DFT results

ScTlS2 [P63/mmc] (-1% biaxial strain in the (10-10) plane) was studied in GGA-PBEsol, where its total energy per atom referenced to zero strain equals 1.648 meV/atom and its average in-plane stress (σ<sub>xx</sub> + σ<sub>yy</sub>)/2 (tensile > 0) equals -1.206 GPa.

Within MACE-MPA-0 (machine-learned potential), Sn<sub>2</sub>BiNaO<sub>6</sub> [C2/m, no. 12] is found to have a V/N of 16.9 Å^3/atom.